According to r2SCAN+rVV10, Hg₂CdS₃ (Cmc2₁) has a magnetic moment of 0.00 μB per atom.